Calculated properties

1. LaY2Pt in Cmcm, No. 63: r²SCAN EFG Vzz (Pt) 33.9 ×10²¹ V/m², EFG asymmetry (Pt) 0.27
2. Sr2AuRhO6 in C2/m, No. 12: r²SCAN+SOC orbital moment μL of Rh for spins parallel to [−0.30 0 1] 0.089 μB
3. CoPt5 in Cmmm, No. 65: r²SCAN unscreened plasma energy of the conduction electrons 5.73 eV, minimum unscreened plasma energy over polarizations 5.05 eV, −ε′/ε″ (633 nm) 0.64, fraction of incident sunlight absorbed by an opaque specimen 26 %, visible light transmittance of a 10 nm film 15 %, bandwidth of hyperbolic dispersion 0.00 eV
4. Mg2TaIr3 in Cmmm, No. 65: r²SCAN EFG asymmetry (Ta) 0.07
5. Ba2PtInO6 in R-3m, No. 166: HSE magnitude of the largest Pt magnetic moment within atomic spheres 0.45 μB, magnitude of the largest O magnetic moment within atomic spheres 0.12 μB
6. zinc-blende AlSb(110)/monoclinic Bi2In4S9(001) heterostructure: r²SCAN+rVV10 with HSE06 band edges (remark: this method missed its lab check) conduction band offset (film relative to the substrate) 0.27 eV
7. BaBiO2I in Cmcm, No. 63, p-type transport: HSE06+SOC thermopower at 300 K for a doping level of 1e+18 cm⁻³ 655 μV K⁻¹, thermopower at 300 K for a doping level of 1e+19 cm⁻³ 456 μV K⁻¹, thermopower at 300 K for a doping level of 1e+20 cm⁻³ 260 μV K⁻¹, thermopower at 300 K for a doping level of 1e+21 cm⁻³ 85 μV K⁻¹
8. orthorhombic Bi2SiO5(100)/rhombohedral MnTiO3(01-12): r²SCAN+rVV10 work of separation 1.66 J/m^2